formula & space group & case & theory & remark & result \\
\hline
interstitial C at the metastable form of the coincidence interface of NiAl(110) with N-terminated wurtzite AlN(000-1) & - & most stable interstitial site, one solute atom per 0.93 nm², matched at 8:11 surface cells, rotated by 12.4°, AlN strained by 3.7% and -2.7% & DFT-r2SCAN & not checked against measurements; an idealized interface, with no sites tried inside the AlN; the clean interface may be only metastable & segregation energy from an interstitial site in bulk NiAl (negative if bound) -2.20 eV \\
CuAl & C2/m & antisite disorder, long-range order parameter 0.76, where 1 is ordered and 0 random & r²SCAN on PBEsol geometries & - & rough share of the projected density of states at the Fermi level (on Al) 27 %; rough share of the projected density of states at the Fermi level (on Cu) 73 % \\
gas-phase dissociative ionization e⁻ + SeH(SiMe3) → Se(SiMe3) + H⁺ + 2 e⁻ & - & - & PBE0-D3(BJ)//ωB97X-D3(BJ) & not checked against measurements & thermochemical threshold energy at 0 K 16.84 eV \\
CH$_3$CH$_2$CH$_2$(a) → CH$_3$CH$_2$CH(a) + H(a) on the Al-terminated (001) face of θ-CuAl$_2$ & - & - & rev-vdW-DF2 & not checked against measurements & reaction energy (each species adsorbed separately) 0.02 eV \\
dissociation of rearranged MoSCl$_4$⁺ into MoSCl$_3$⁺ and Cl in the gas phase & - & - & ωB97M-V//ωB97X-D3(BJ) & not checked against measurements; unsure, as CCSD(T) disagrees & dissociation energy at 0 K 1.45 eV \\
the reaction cyclo[CCHCHCHCH]* → CHCHCHCCH* on Al-terminated RuAl(100) & - & - & harmonic transition-state theory on RPBE//rev-vdW-DF2 & - & log10 of the forward rate constant in s⁻¹ (200 °C) -6.5; log10 of the forward rate constant in s⁻¹ (300 °C) -3.1; log10 of the forward rate constant in s⁻¹ (400 °C) -0.7; log10 of the backward rate constant in s⁻¹ (300 °C) 5.2 \\
Si(111) with adsorbed H covering the rest of the surface & - & band of the umbrella of GeH3 bonded to Si (one mode per cell) at the reacting site after the step GeH4(g) → GeH3* + H* (at two neighbouring top atoms (bare Si and bare Si)), 1.2 nm² cell & DFT-PBEsol & not checked against measurements; the product may have lower forms; rough, from few k-points & infrared intensity (per cell, summed over both in-plane directions) 0.4 km/mol \\
(101) surface of α-cristobalite SiO$_2$ with 4.9 Q³ silanols per nm² & - & reaction O-H* + GeMe4 → O-GeMe3* + CH4 (first ligand exchange), 1.63 nm² cell & r²SCAN+rVV10 & charges from the smooth valence density & Bader charge of the reacting O atom at the transition state -1.53 e; Bader charge of the reacting H atom at the transition state 0.21 e; Bader charge of the reacting Ge atom at the transition state 1.59 e; Bader charge of the reacting C atom at the transition state -0.23 e \\
oxidative attack by aqueous peroxyacetic acid on the Ge–H bond of the Ge model cluster Ge(GeH$_3$)F$_2$-H & - & 3 further explicit waters, etchant at 1 mol/L, one-step oxidation & ωB97M-V/SMD//B3LYP-D4 & this method missed its lab check; B3LYP-D4 and ωB97M-V disagree, so the saddle may be misplaced; probably too high, as this functional overestimates saddles with a long O-O bond; ωB97M-V's barriers for Ge and SiGe are far above those from measured etch rates & Gibbs energy barrier at 25 °C (largest rise from the reactants or any minimum reached first) 138.7 kJ/mol; log10 of the Eyring rate per bond in s⁻¹ (25 °C, 1 mol/L of etchant) -11.5; log10 of the second-order Eyring rate constant per bond in L mol⁻¹ s⁻¹ (25 °C, dilute limit) -11.5 \\
monoclinic hafnia & No. 14 & substitutional W on the Hf site (WHf), charge +1, spin 1/2, about C1 symmetry, nucleus: W with 7 O at 1.91 to 2.21 Å, part of the defect and with the most spin & DD-PBE0 on HSE06 geometries & transition-metal guests' couplings missed their lab check; the orbital term is left out, and may be large; the isotropic part lacks core polarization & axial ¹⁸³W hyperfine coupling b (A∥ = a + 2b) 37.4 MHz \\
non-polar orthorhombic (Pbcn) HfO2 with Sc on 6.25% of the cation sites and compensating vacancies on 1.56% of the O sites & - & stress-free, one quasi-random Hf30Sc2O63 cell & DFT-PBEsol & not checked against measurements & energy relative to the polar Pca21 phase 78.3 meV per formula unit \\
gallium antimonide & - & Si interstitial defect (Si$_{\mathrm{i}}$) & r²SCAN+rVV10 with HSE06 band edges & a lower state may be missing & highest stable charge 2 e \\
4H-silicon carbide & - & complex of a C monovacancy and substitutional As on the Si site (VC–AsSi), on the hexagonal site of Si and the quasi-cubic site of C, net spin 1 μB at charge 0 and 0 μB at charge -1 & DD-r²SCAN & - & mass-weighted displacement ΔQ between the charge states (0/-1) 2.39 amu^½ Å; largest displacement of an atom between the charge states (0/-1) 0.32 Å \\
vacant O site near the junction of Si$_4$O$_5$N$_2$ with the (001) surface of Si & - & 0.3 Å into the amorphous Si4O5N2 from interface 1, total charge 0, reaction: Si-Si + HCl → Si-Cl + H-Si & r²SCAN+rVV10 & one path at one site in one model; not checked against measurements & energy of the initial state relative to the neutral site alone and HCl in the gas -0.43 eV; energy of the transition state relative to the neutral site alone and HCl in the gas 1.17 eV; energy of the final state relative to the neutral site alone and HCl in the gas -0.36 eV \\
B-tantala & - & substitutional Ru on the Ta site (RuTa) & DFT-HSE06 & less sure for a partly filled d or f shell; the host's gap is unsure & transition level above valence band (+3/+2) 0.46 eV; transition level below conduction band (+3/+2) 4.30 eV; transition level above valence band (+2/+1) 0.82 eV; transition level below conduction band (+2/+1) 3.94 eV; transition level above valence band (+1/0) 1.11 eV; transition level below conduction band (+1/0) 3.65 eV \\
N_O defect in amorphous InGaZnO$_4$ with a low mass density of 5.53 g cm⁻³ & - & at an O site originally bonded to Ga at 1.90 Å, In at 2.25 Å, In at 2.25 Å, In at 2.32 Å & DD-PBE0 & a learned potential made the glass; not checked against measurements, and a related check on crystals missed; one site in one model & reaction energy of filling the O vacancy (negative if favourable) (from ½N2, charge 0 when empty and -1 when filled, Fermi level at the conduction band minimum) 1.49 eV; reaction energy of filling the O vacancy (negative if favourable) (from ½N2, charge +2 when empty and -1 when filled, Fermi level at the conduction band minimum) -0.16 eV \\